{"compound": "amorphous In-Ga-Zn oxide (In:Ga:Zn = 3:1:1)", "system": "O atom (bonded to 2 In, 1 Ga and 1 Zn; 3.07 Å from the defect) at an O vacancy (charge +2; the missing O was bonded to 3 In; nearest metals In at 2.2 Å, In at 2.2 Å, In at 2.7 Å, In at 3.4 Å and In at 3.6 Å)", "method": "HSE06 on r²SCAN geometries", "remark": "such values missed their lab check; a learned potential made the glass; includes a lasting rearrangement of the glass", "quadrupole coupling C_Q of ¹⁷O [MHz]": -3.20}
{"compound": "amorphous oxide of In and Ga in the atomic ratio 3:1", "system": "O atom (bonded to 4 In; 3.02 Å from the defect) at an O vacancy (charge 0; the missing O was bonded to 3 In; nearest metals In at 1.7 Å, In at 2.0 Å, In at 2.1 Å, In at 3.7 Å and In at 3.7 Å)", "method": "LAK on r²SCAN geometries", "remark": "such values missed their lab check; a learned potential made the glass; the structure isn't a minimum in HSE06; it may ionize in a larger cell; the sign means little, as η is near 1", "quadrupole coupling C_Q of ¹⁷O [MHz]": 1.98}
{"compound": "amorphous InGaZnO4 (cooled at 3 K/ps)", "system": "O atom (bonded to 2 In and 1 Ga; 2.60 Å from the defect) at an O vacancy holding two H (charge 0; as two H on metals; the missing O was bonded to 3 In and 1 Zn; nearest metals Zn at 1.9 Å, In at 2.2 Å, In at 2.2 Å, In at 2.3 Å and Ga at 3.1 Å)", "method": "LAK on r²SCAN geometries", "remark": "such values missed their lab check; a learned potential made the glass", "quadrupole coupling C_Q of ¹⁷O [MHz]": 4.67}
{"compound": "amorphous Ga-Zn oxide (Ga:Zn = 1:5)", "system": "O atom (bonded to 1 Ga and 2 Zn; 2.60 Å from the defect) at an O vacancy holding two H (charge +2; as one H on metal and a hydroxyl; the missing O was bonded to 4 Zn; nearest metals Zn at 2.1 Å, Zn at 2.2 Å, Zn at 2.3 Å, Zn at 2.8 Å and Zn at 3.7 Å)", "method": "r²SCAN", "remark": "such values missed their lab check; a learned potential made the glass", "quadrupole coupling C_Q of ¹⁷O [MHz]": 4.33, "field-gradient asymmetry η": 0.47}
{"compound": "amorphous oxide of In and Zn in the atomic ratio 1:5", "system": "O atom (neighbours Zn at 1.96 Å (which has 4 O), Zn at 1.98 Å (4 O), Zn at 2.13 Å (4 O), In at 2.17 Å (5 O); 2.84 Å from the defect) at an O vacancy (charge 0; the missing O was bonded to 4 Zn; nearest metals Zn at 1.7 Å, Zn at 1.9 Å, Zn at 2.1 Å, Zn at 2.8 Å and Zn at 2.9 Å)", "method": "r²SCAN", "remark": "such values missed their lab check; a learned potential made the glass; it may ionize in a larger cell; the sign means little, as η is near 1", "quadrupole coupling C_Q of ¹⁷O [MHz]": -4.25, "field-gradient asymmetry η": 0.97}
{"compound": "amorphous indium gallium zinc oxide with an atomic ratio of In:Ga:Zn = 4:1:1", "system": "O atom (bonded to 2 In and 1 Ga; to 2 In and 2 Ga without the defect; 2.37 Å from the defect) at interstitial H (charge +1; as a hydroxyl; nearest metals Ga at 2.4 Å, In at 2.7 Å, In at 2.7 Å, Ga at 2.9 Å and Ga at 3.1 Å)", "method": "HSE06 on r²SCAN geometries", "remark": "such values missed their lab check; a learned potential made the glass", "quadrupole coupling C_Q of ¹⁷O [MHz]": 3.20}
{"compound": "amorphous indium gallium zinc oxide with an atomic ratio of In:Ga:Zn = 10:1:1", "system": "O atom (bonded to 3 In; 2.99 Å from the defect) at interstitial H (charge -1; as a hydroxyl; nearest metals In at 2.6 Å, In at 2.6 Å, In at 2.8 Å, In at 2.9 Å and In at 3.0 Å)", "method": "LAK on r²SCAN geometries", "remark": "such values missed their lab check; a learned potential made the glass; it may ionize in a larger cell; metals trap two of the electrons, and in HSE06 such forms are almost never as stable as charge +1; includes a lasting rearrangement of the glass", "quadrupole coupling C_Q of ¹⁷O [MHz]": 3.82}
{"compound": "amorphous In-Ga-Zn oxide (In:Ga:Zn = 2:1:1)", "system": "O atom (bonded to 3 In; 3.07 Å from the defect) at an O vacancy (charge 0; the missing O was bonded to 3 In and 1 Ga; nearest metals In at 1.8 Å, Ga at 1.9 Å, In at 2.6 Å, In at 3.4 Å and In at 3.6 Å)", "method": "r²SCAN", "remark": "such values missed their lab check; a learned potential made the glass", "quadrupole coupling C_Q of ¹⁷O [MHz]": 4.99, "field-gradient asymmetry η": 0.71}